{"compound": "V₂Te", "space_group": "P4/nmm, no. 129", "system": "S_Te center, 1 of 8 replaced", "method": "r²SCAN+D3(BJ)", "cell length a [Å]": 3.187, "unit cell dimension c [Å]": 10.39, "⟨dNN⟩ (dopant site, 9-fold coordination) [Å]": 2.768, "volume change per atom [%]": -1.316}
{"compound": "Sn₂Ge₃Si₇", "space_group": "Pm, no. 6", "system": "Si_Sn⁰ center (next to 4 Si), supercell size: 24 atoms, reference: pure elements", "method": "PET-MAD-S 1.6 (machine-learned potential)", "E_form [eV]": -0.32}
{"compound": "FrAu₃Se₂", "space_group": "C2/m, no. 12", "method": "r2SCAN", "volume [A^3/atom]": 32.3}
{"compound": "La₂Zn₄SnGe₃", "space_group": "C222, no. 21", "system": "Al_Ge center (4-fold site), 1 of 9 replaced", "method": "PBEsol", "energy of substitution [eV]": -0.16}
{"compound": "W₆Ag (101̄0) surface", "space_group": "R3̄, no. 148", "system": "thickness t = 3.4 Å", "method": "mTASK", "work function φ [eV]": 4.14}
{"compound": "BiSbSe₂Te", "space_group": "P2₁/m, no. 11", "system": "nanosheet, 1L", "method": "LAK", "E_vac − E_CBM [eV]": 4.50}
{"compound": "La₂Ir₃AgGa₄", "space_group": "P4̄m2, no. 115", "system": "La_Ga⁰ center (site 2 of 3), supercell of 30 atoms", "method": "SOGGA", "N(E) within ~0.4 eV of EF [states/eV per atom]": 0.619}
{"compound": "Ba2CuTeO6", "space_group": "I4/mmm", "system": "Nb substituting for Te, 1 in 4", "method": "HSE06", "remark": "doubtful", "calculated largest energy gap near the Fermi level [eV]": 1.342}
{"compound": "Sr₆SeTe₅", "space_group": "C2/m, no. 12", "system": "Se_Te⁰ center (site 3 of 3), supercell size: 36 atoms, reference: pure elements", "method": "PBEsol", "E_form [eV]": -0.57}
{"compound": "orthorhombic perovskite terbium cobaltite", "method": "HSE06", "remark": "doubtful", "calculated band-gap energy [eV]": 1.67}
{"compound": "HfZr₃Pd₂", "space_group": "P4mm, no. 99", "method": "PET-OMAD-S (machine-learned potential)", "B0 [GPa]": 124}
{"compound": "Zr₅C₂N₃ (110) surface", "space_group": "I4/mmm, no. 139", "system": "thickness t = 9.2 Å", "method": "PBEsol", "work function φ [eV]": 2.77}
{"compound": "Sc₂ZrGa₂", "space_group": "P4/mbm, no. 127", "system": "Zn_Ga center, 1 of 12 replaced", "method": "PBEsol", "N(E) within ~0.4 eV of EF [states/eV per atom]": 1.057}
{"compound": "Cd₄SSeTe₂", "space_group": "Pmm2, no. 25", "system": "Se_Te⁰ center, supercell of 32 atoms", "method": "HSE06@PBE", "calculated largest energy gap near the Fermi level [eV]": 1.283, "calculated energy separation between the highest filled and lowest empty states [eV]": 1.283}
{"compound": "La₂STe₂", "space_group": "Cmc2₁, no. 36", "method": "HSE06", "cell length a [Å]": 4.540, "b lattice parameter [Å]": 17.80, "unit cell dimension c [Å]": 8.255, "mass density [g/cm3]": 5.628, "mean nearest-neighbour distance [Å]": 2.983, "minimum atomic pair distance r_min [Å]": 2.780}
{"compound": "Ti₄Fe₅Al", "space_group": "P4/mmm, no. 123", "method": "SevenNet-l3i5 (machine-learned potential)", "shear modulus (VRH average) [GPa]": 73.98, "Young's modulus (Voigt–Reuss–Hill average) [GPa]": 198.9, "C11 [GPa]": 343.0, "C12 [GPa]": 147.7, "C13 [GPa]": 142.2, "C33 [GPa]": 364.4}
{"compound": "Ag₃TeSe₂SF", "space_group": "Cm, no. 8", "method": "WC", "remark": "doubtful: it includes the strain energy of another functional's geometry", "formation enthalpy [eV/atom]": -0.22}
{"compound": "PbC4O4", "space_group": "I41/amd", "system": "neutral C vacancy (2-fold site), 36-atom cell, from the pure elements", "method": "rev-vdW-DF2", "remark": "doubtful: it includes the strain energy of another functional's geometry", "E_form [eV]": 1.83}
{"compound": "TaCrB₄", "space_group": "P6/mmm, no. 191", "system": "Cu_Cr center, 1 of 4 replaced", "method": "r2SCAN", "N(E) within ~0.4 eV of EF [states/eV per atom]": 0.188, "spin polarisation near the Fermi level [%]": 17.98, "net spin magnetization integrated over the cell [μB]": 7.326, "highest spin moment of any atom [μB]": 2.488}
{"compound": "NbV₅CoRh", "space_group": "Pmm2, no. 25", "method": "r2SCAN", "average nearest-neighbor distance around V (CN = 14) [Å]": 2.767}
{"compound": "Au₃Zn₈", "space_group": "C2/m, no. 12", "method": "PBEsol", "calculated band-gap energy [eV]": 0.00}
{"compound": "In₃B₂PAs₄ (010) surface", "space_group": "Imm2, no. 44", "system": "thickness t = 7.6 Å", "method": "r2SCAN", "N(E) within ~0.2 eV of EF [states/eV per atom]": 0.132}
{"compound": "YGa₆AlN₈", "space_group": "P4̄2m, no. 111", "system": "Al_Ga⁰ center (site 2 of 3), supercell size: 32 atoms, reference: pure elements", "method": "WC", "remark": "doubtful: it includes the strain energy of another functional's geometry", "E_form [eV]": -1.75}
{"compound": "Hf₃Ti₂In (010) surface", "space_group": "Cmmm, no. 65", "system": "thickness t = 6.6 Å", "method": "SOGGA", "work function φ [eV]": 3.95}